{"formula": "gaseous Ru(CO)4(CNMe)", "case": "CNMe: methyl isocyanide", "xc": "PBE0-D3(BJ)", "molecular dipole [D]": 5.84, "HOMO level [eV]": -6.37, "calculated H-L gap [eV]": 5.63, "zero-point vibrational correction [kJ mol⁻¹]": 212.1, "S° at T = 298 K [J/(mol K)]": 503, "calculated harmonic wavenumber of the strongest IR absorption band [cm-1]": 2075}
{"formula": "gaseous ZnH(iBu)", "xc": "PBE0-D3(BJ)", "molecular dipole [D]": 0.91, "HOMO level [eV]": -7.07, "calculated H-L gap [eV]": 6.64, "zero-point vibrational correction [kJ mol⁻¹]": 333.8, "S° at T = 298 K [J/(mol K)]": 351, "calculated harmonic wavenumber of the strongest IR absorption band [cm-1]": 1922}